With TPSS, we obtain for a (1 1 0) slab of aluminum antimonide (8.7 Å thick film) (remark: doubtful: it includes the strain energy of another functional's geometry) a specific surface energy of 0.54 J/m².
Calculations on Ge₂SSe (Pmn2₁) (+2.4% biaxial strain in the (010) plane, indexed on the ordered cell) with rev-vdW-DF2 yield an a of 3.878 Å, a lattice constant b of 10.69 Å and a unit-cell edge length c of 4.459 Å.
Calculations on the (11-20) surface of TiNi3Al2 (P-3m1) (4.1 Å film) with DFT (PBE) yield an electronic density of states near the Fermi level (within about 0.2 eV) of 0.705 states/eV per atom.
With DFT (PBEsol), we obtain for Al₂PAs (R3m) an enthalpy of formation of -0.50 eV atom⁻¹.
Calculations on a neutral vacancy on the Si sublattice (next to 1 Ge and 3 Si) in GeSi₂ (P3m1) (24-atom supercell) with DFT (PBEsol) yield an average outward displacement of the defect's nearest neighbors of -0.205 Å and a maximum host-atom displacement Δr_max of 0.573 Å.
Calculations on a (101̄0) slab of wurtzite cadmium selenide (11.2 Å thick film) with WC yield a specific surface energy of 0.34 J/m².
Calculations on a Se-on-Sb substitution in SrHfSb₂ (R3̄m) (site fraction 1/14) with r²SCAN+rVV10 yield an electronic density of states near the Fermi level (within about 0.4 eV) of 0.226 states/eV per atom.
With HSE06@PBE, we obtain for the (10-10) surface of Ga3PAs2 (P63mc) (10.2 Å film) a VBM depth below vacuum of 5.28 eV.
With PET-MAD-S 1.6 (machine-learned potential), we obtain for a (112̄0) slab of InBPAs (P3m1) (7.4 Å thick film) a specific surface energy of 0.37 J/m².
Calculations on AlInGa₂SbAs₃ (Pm) with PET-MAD-S 1.6 (machine-learned potential) yield a compression modulus of 59 GPa.
Calculations on NbTaV₂Se₈ (P1̄) with PET-OMat-S (machine-learned potential) yield a V/N of 21.4 Å3/atom.
Calculations on Co₃Ag₃Cu₃InPd₂ (P3m1) with MS2 yield a net spin moment of 0.46 μB per atom.
With DFT (PBEsol), we obtain for In₄GaAlN₆ (Cm) a lowest zone-center optical phonon frequency (negative if imaginary) of 97.94 cm-1.
Calculations on the (100) surface of RuCoGeSi (P21) (4.6 Å film) with DFT (PBEsol) yield a specific surface energy of 2.26 J/m².
Measurements on AlN (wurtzite, P63mc) find an electron affinity of 1.9 eV (298 K). Calculations on a (101̄0) slab of aluminum nitride (13.5 Å thick film) with HSE06@PBE yield an EA of 2.57 eV.
Calculations on an Y-on-Hf substitution (site 1 of 2) in Hf₃ZrO₈ (Pmm2) (site fraction 1/6) with DFT-LDA yield an a of 3.580 Å, a lattice constant b of 7.164 Å, a unit-cell edge length c of 5.084 Å, a ⟨dNN⟩ (dopant site, 8-fold coordination) of 2.289 Å and a relative change in mean atomic volume of 2.137 %.